Sc2ZrZn (110) [P4/mmm] (6.8 Å thick film) was studied in r2SCAN, where its surface energy equals 1.4 J/m^2.